DFT results

hydrogen interstitial (H_i) in a-In-Ga-Zn-O with In:Ga:Zn = 4:1:1, averaged over samples by DFT-HSE06 (remark: a learned potential made the glass; not checked against measurements; the RPA puts such levels lower in energy) -> transition level below conduction band (+1/-1, between each charge's most stable site, counting only the hydride at -1) -1.10 eV